Calculated properties

At the PBEsol+DMFT level, Mn$_{4}$Fe$_{2}$GeSi in P-4m2 (at 4 GPa) shows a maximum dynamically screened moment of a d shell in the paramagnetic state of 2.623 μ_B and a maximum equal-time d-shell moment of 2.988 μ_B.